gas-phase dissociation AcOtBu⁻ (in loosely held pieces) → tBu + OAc⁻, parent molecule: tert-butyl acetate
functional: ωB97M-V//ωB97X-D3(BJ)
remark: not checked against measurements; the ion is at best metastable
dissociation energy D_0: 0.35 eV

regular O atom near the a-SiO2/a-InGaZnO4 interface, 5.6 Å into the amorphous SiO2 from interface 1, total charge +1, reaction: O-H → H on another O, sought towards the channel's middle
functional: r²SCAN
remark: one path at one site in one model; not checked against measurements
E_a (forward): 0.35 eV

wurtzite BeO with Mg on 16.7% of the cation sites, stress-free, one quasi-random Be40Mg8O48 cell, single domain
functional: HSE06
remark: not checked against measurements
elastic stiffness constant C11: 370 GPa
elastic stiffness constant C12: 131 GPa
elastic stiffness constant C13: 113 GPa
elastic stiffness constant C33: 361 GPa
elastic stiffness constant C44: 119 GPa

step in which adsorbed CH3C(O)CHC(CH2)O and adsorbed O react to give adsorbed CH2C(O)CHC(CH2)O and adsorbed OH on Mo(321)
functional: harmonic transition-state theory on RPBE//rev-vdW-DF2
log10(k_f/s⁻¹) at 200 °C, per site at unit coverages: -1.9
log10(k_f/s⁻¹) at 300 °C, per site at unit coverages: 0.6
log10(k_f/s⁻¹) at 400 °C, per site at unit coverages: 2.5
log10 of the reverse rate coefficient in s⁻¹ per surface site at 300 °C, for unit coverages of the reacting species: 4.5

gas-phase reaction SiH3(NC4H8) → SiH2 + pyrrolidine, NC4H8: pyrrolidino
functional: transition-state theory on ωB97M(2)//PBE0-D3(BJ)
remark: not checked against measurements; the saddle lies below the separated products
common logarithm of the unimolecular rate coefficient in the high-pressure limit (s⁻¹), 200 °C: -17.7
common logarithm of the unimolecular rate coefficient in the high-pressure limit (s⁻¹), 300 °C: -12.2
common logarithm of the unimolecular rate coefficient in the high-pressure limit (s⁻¹), 400 °C: -8.4

monoclinic HfO2 (space group P21/c), In on Hf's site next to a vacancy of O, charge -2, spin 1/2, on the O site with 3 Hf at a mean 2.08 Å, about C1 symmetry, nucleus: Hf with 7 O at 2.04 to 2.26 Å, 3.57 Å from the atom with the most spin
functional: HSE06
remark: hardly checked against measurements for such a metal; the orbital term is left out, and may be large; the isotropic part lacks core polarization
principal component of A(¹⁷⁷Hf) with the smallest absolute value: 9.50 MHz
¹⁷⁷Hf A-tensor eigenvalue of intermediate magnitude: 10.5 MHz
largest-magnitude principal value of the ¹⁷⁷Hf hyperfine tensor: 10.6 MHz

t-phase ZrO2 (P42/nmc) with 6.25% Y (cation-site basis) and 1.56% compensating O vacancies (O-site basis), in-plane cell vectors of the polar phase's (001) plane scaled by -1% biaxial strain, own orientation of lowest energy, one special quasi-random Zr30Y2O63 cell
functional: r²SCAN+rVV10
volumetric mass density: 6.059 g/cm3
effective polar phonon wavenumber: 233 1/cm

Ru2Si (space group Pnma)
functional: rev-vdW-DF2
minimum Ru-Ru distance: 2.703 angstrom
minimum Ru-Si distance: 2.451 angstrom
minimum Si-Si distance: 3.265 angstrom

single Co adatom on freestanding graphene with one C vacancy, lattice expanded 4% in both in-plane directions, adatom at its binding site
functional: r²SCAN+rVV10
net atomic charge of Co from Bader analysis: 0.69 e
Hirshfeld magnetic moment of Co: 0.36 μB
spin moment of the whole cell (N↑ − N↓): 1 μB
minimum Co–C distance: 1.78 angstrom

layered hexagonal AlN alloyed with La (8.33% of the cation sublattice), flat layers imposed, epitaxially strained to the (0001) plane of the wurtzite phase at -2% biaxial strain, single Al44La4N48 SQS
functional: LDA
remark: not checked against measurements
relative energy (wurtzite film = 0): 542.3 meV per formula unit

amorphous In-Ga-Zn-O (In:Ga:Zn = 2:1:1), In atom (bonded to 5 O; 3.63 Å from the defect) at an O vacancy (charge +2; the missing O was bonded to 1 In and 2 Ga; nearest metals In at 2.1 Å, Ga at 2.6 Å, Ga at 2.7 Å, Zn at 3.2 Å and In at 3.3 Å)
functional: r²SCAN
remark: not checked against measurements; a learned potential made the glass; without the cell's charged background, about 0.2 eV higher per unit of positive charge; with the core hole its sign may differ
initial-state In 1s binding energy relative to the average for indium in the defect-free film: -0.43 eV
defect-induced initial-state shift in the In 1s binding energy of the same atom: -0.66 eV

Si, magnesium on a lattice site, charge +1, spin 3/2, about Td symmetry, nucleus: Si with 4 Si at 2.35 to 2.36 Å, 7.73 Å from the atom with the most spin, mean of 12 alike
functional: HSE06
N↑ − N↓ in the atom's Voronoi cell: 0.016 electrons
s-projected spin magnetization within the atom's PAW sphere: 0.001 electrons
integrated p spin density inside the atomic PAW sphere: 0.007 electrons
integrated d spin density inside the atomic PAW sphere: 0.001 electrons

CNH* dissociation to CN* + H* on Si-terminated RhSi(011), a MnP-type structure indexed with b < a < c
functional: harmonic transition-state theory on optB88-vdW//rev-vdW-DF2
remark: the same calculation in rev-vdW-DF2 missed its lab check on barriers
200 °C forward rate constant, log10(k/s⁻¹): 6.2
300 °C forward rate constant, log10(k/s⁻¹): 7.6
400 °C forward rate constant, log10(k/s⁻¹): 8.6
log10 of the reverse rate coefficient in s⁻¹ per surface site at 300 °C, for unit coverages of the reacting species: 3.6

Al (space group Fm-3m, cubic), interstitial H paired with Si substituting for Al, supercell of 108 sites, pair distance 3.29 Å, 3 shared host neighbours, H with 6 neighbouring Al
functional: r²SCAN
remark: not checked against measurements
binding energy of the complex (positive if association is favoured): -0.100 eV

gas-phase ion-pair formation e⁻ + SeMeCl → SeMe⁺ + Cl⁻ + e⁻
functional: ωB97M-V//ωB97X-D3(BJ)
remark: not checked against measurements
thermodynamic energy threshold E_thr at 0 K: 7.87 eV

[La(HO2)2(H2O)5]⁺ cation in water, distorted tricapped trigonal prismatic, singlet, ligand bound by 2 O and 2 OH, protonated at coordinated O ×2; ligand, in any protonation state: peroxide
functional: B3LYP-D4/C-PCM with no outer waters
length of the O–H bond to the most positive H atom: 0.970 angstrom
vibrational ZPE: 391.9 kJ/mol
coordination number of lanthanum: 9

aqueous-phase OH⁻ attack cleaving the Si–O linkage of a SiF3-OAs(OH)2 cluster representing arsenic-doped oxide, second alternative to the lowest reaction path found, via an associative mechanism, 3 extra explicit waters, c(etchant) = 1 mol/L
functional: PBE0-D3(BJ)/SMD//B3LYP-D4
remark: this method missed its lab check
Gibbs free energy barrier at 25 °C (largest rise from the reactants or any preceding minimum): 57.3 kJ/mol

amorphous In-Ga-Zn oxide (In:Ga:Zn = 2:3:1), O atom (bonded to 1 In, 1 Ga and 2 Zn; 3.76 Å from the defect) at interstitial H (charge +1; as a hydroxyl; nearest metals Ga at 2.4 Å, Ga at 2.7 Å, In at 2.7 Å, Zn at 2.8 Å and Ga at 2.9 Å)
functional: LAK on r²SCAN geometries
remark: such values missed their lab check; a learned potential made the glass
C_Q (e²qQ/h) of ¹⁷O: 2.76 MHz

amorphous InGaZnO4, O atom (neighbours Zn at 1.96 Å (which has 5 O), Zn at 2.01 Å (4 O), In at 2.11 Å (5 O), Ga at 2.18 Å (5 O); 3.49 Å from the defect) at an O vacancy holding one H (charge 0; as H on metal; the missing O was bonded to 2 In, 1 Ga and 1 Zn; nearest metals Ga at 2.1 Å, In at 2.2 Å, Zn at 2.3 Å, In at 2.3 Å and Zn at 3.3 Å)
functional: HSE06 on r²SCAN geometries
remark: not checked against measurements; a learned potential made the glass; the structure isn't a minimum in HSE06; it may ionize in a larger cell; this form is never the stable one in HSE06
Fermi contact coupling A_iso of ¹⁷O: -82.0 MHz
smallest-magnitude principal component of the oxygen-17 hyperfine interaction: -70.0 MHz
intermediate-magnitude principal value of the ¹⁷O hyperfine tensor: -70.0 MHz
¹⁷O hyperfine coupling A_zz (largest-magnitude principal value): -107 MHz

aqueous equilibrium [Cr(H2O)6]³⁺ + C2H4O7P2⁴⁻ ⇌ [Cr(C2H4O7P2)(H2O)4]⁻ + 2 H2O, ligand, in any protonation state: 1-hydroxyethane-1,1-diphosphonate
functional: LC-ωPBE-D3(BJ)/SMD//B3LYP-D4 with no outer waters
remark: the same calculation in ωB97M-V/SMD missed its lab check; the method's mean absolute error on like measurements is 8.8 log units
log10 of the complex formation constant at 25 °C: 52.6

hydroxylated alpha-Al2O3 (0001) carrying 15.3 × 10¹⁴ bridging OH/cm², band of the C-H stretch of CH bonded to two C and Hf (the higher in wavenumber of 2 such; 4 modes per cell) at the reacting site after the step O-H* + Hf(MeCp)2Me(OMe) → O-Hf(MeCp)2(OMe)* + CH4, cell covering 1.4 square nanometres
functional: PBEsol
remark: the product may have lower forms
mean bond length ⟨r⟩ of the stretching bonds: 1.092 angstrom

atomic Cl adsorbed on Si-terminated C54-TiSi2(111) precovered with 7.3 Cl per nm², 1.36 nm² of surface per periodic cell
functional: r²SCAN+rVV10//rev-vdW-DF2
remark: the same calculation in rev-vdW-DF2 missed its lab check on clean surfaces; the surface itself rearranges; an adsorbed state may be short-lived; the layer has a lower arrangement that the search missed; may include a further rebuilding of the surface
E_ad (negative = bound): -3.28 eV
ΔE_ads relative to the clean surface (positive = weaker adsorption): 0.03 eV

(-111)-oriented monoclinic ZrO2 after surface hydroxylation (4.5 × 10¹⁴ OH/cm² in bridging sites), C atom (in C5H9O2; bonded to 2 O and C) of reacted tBuCOOH (split into C5H9O2 (on Zr) and H (on O)), coverage = 0.75/nm2
functional: r²SCAN ΔSCF on r²SCAN+rVV10 geometries
remark: its lab check passed, but had no case like this; other products may be lower; less sure, as electrons probably drifted into a level that the hole pulls down
C 1s core-electron binding energy (CEBE) from the adsorbate-free substrate's vacuum level on a scale anchored to one measured line: 293.07 eV

GaAs (F-43m) with Te on 3.7% of the As sites (8.1×10²⁰ cm⁻³), periodic array of neutral dopants, at the undoped r2SCAN lattice
functional: r²SCAN
remark: not checked against measurements
spin-orbit correction to the Fermi energy measured from the conduction band minimum of the undoped host with rigid bands at the same electron density: -0.001 eV

Ta(cyclo[CCHCHCHCH])(CO)4* → Ta(CO)4* + cyclo[CCHCHCHCH]* on Al-terminated Al3Ta(110)
functional: r²SCAN+rVV10//rev-vdW-DF2
remark: the same calculation in rev-vdW-DF2 missed its lab check
E_a from the adsorbed reactant: 0.38 eV

aqueous reaction of water with the SiCN model cluster Si(CH2SiH3)(OH)2-NHSiH3 that breaks the Si–N bond, microsolvated by 3 additional waters, in pure water, direct adduct-free channel
functional: PBE0-D3(BJ)/SMD//B3LYP-D4
remark: this method missed its lab check; ωB97M-V's Si-N barriers are far below those from measured etch rates
Gibbs free energy barrier at 25 °C (largest rise from the reactants or any preceding minimum): 93.0 kJ/mol
log10 of the per-bond transition state theory rate in s⁻¹ at 25 °C in pure H2O: -3.5

AlN, arsenic atom occupying an aluminum lattice site, q = +2, defect density 1×10²⁰ cm⁻³, without phonon-carrier scattering, orientational average
functional: HSE06 (partly with r²SCAN force constants) + T-matrix and Boltzmann transport
remark: the same calculation in r2SCAN missed its lab check on dopants that give free carriers; the defect's scattering is probably a little low
LTC at 300 K with the defect modelled solely by changes in interatomic force constants: 280 W/(m K)

gaseous CFClI, name: chlorofluoroiodomethyl radical
functional: ωB97M-V without VV10//ωB97X-D3(BJ)
permanent dipole moment (PDM): 0.75 D

bond-breaking step that turns adsorbed AlHCl2 into adsorbed AlCl2 plus hydrogen adatom on Al/Sc-terminated Al3Sc(111)
functional: optB88-vdW//rev-vdW-DF2
remark: this method puts whole depositions too far uphill
reaction energy with each species adsorbed separately: -0.32 eV

dissociation of adsorbed O2 into 2 adsorbed O atoms on Ir(111) at an EtCp coverage of 1.9 nm⁻², 1.61 nm² of surface per periodic cell
functional: RPBE//rev-vdW-DF2
remark: the top lies below the separated reactants or products
E_a from the adsorbed reactant: -0.03 eV
activation barrier for the back reaction starting from separately adsorbed products: 1.71 eV

amorphous SiO2 with 4.1 Si-CH3 per nm², C atom (in a molecule with no bond to the surface; bonded to 3 F and C; one of 2 alike) of intact adsorbed hexafluoroacetylacetone (enol), coverage 0.69 per nm²
functional: r²SCAN on r²SCAN+rVV10 geometries
remark: one small patch, and a learned potential made the glass; at best metastable, as a reacted form is lower
C Bader charge (ground state): 1.86 e
QTAIM charge of C in the presence of the core hole, including the hole's charge: 0.92 e
Bader electrons gained by the adsorbate upon core-hole creation (overestimates the charge transfer): 0.05
max–min spread in initial-state C 1s chemical shifts among like atoms: 0.32 eV

the reaction Cu(dmap)2* → Cu(CH3N(CH3)CH2C(CH3)O)(dmap)* + H* on Al-terminated θ-CuAl2(001) precovered with 3.8 CH3 per nm², 1.83 nm² cell, dmap: 1-dimethylamino-2-propoxide
functional: harmonic transition-state theory on optB88-vdW//rev-vdW-DF2
remark: the same calculation in rev-vdW-DF2 missed its lab check on clean surfaces' barriers; the barrier may be too high, as the path starts above the reactants' lowest state; the surface itself rearranges; the layer rearranges into a higher form than its reference, and a lower one may exist; the search may have missed a lower arrangement of the layer; may be too fast, as any rise to the separated fragments isn't counted
log10 of the reactive sticking probability at 300 °C, assuming no blocking by the layer: 0.0